DFT results

r2SCAN+rVV10 predicts that the (100) surface of NF3 (space group P213) has a surface energy σ of 0.06 J/m2.

r2SCAN predicts that a Cu1 Pd2 Sn1(112) slab (space group P4/mmm, No. 123) has a surface energy σ of 1.22 J/m2.

r2SCAN predicts that a B1 C2 Pr2(101) slab (space group I4/mmm, No. 139) has a surface energy σ of 1.40 J/m2.

r2SCAN predicts that a Ge1 Mn1 O4(11-1) slab (space group P2/c, No. 13) has a surface energy σ of 1.55 J/m2.